Calculated properties

Formula & Functional & Remark & Bond dissociation energy at 0 K [eV] \\
\hline
reaction Ta(NH₂)₃(g) → Ta(NH₂)₂(g) + NH₂(g) & PBE0-D3(BJ)//ωB97X-D3(BJ) & not checked against measurements & 4.22 \\
the gas-phase dissociation AsHCl2 → AsCl2 + H & PBE0-D3(BJ)//ωB97X-D3(BJ) & not checked against measurements & 2.65 \\